Calculated properties

r2SCAN+rVV10 run on Gd4O5 (I4cm) finished: crystal density = 7.50 g/cm³, energy relative to the most stable decomposition products = 29 meV/atom, E_coh = 6.95 eV atom⁻¹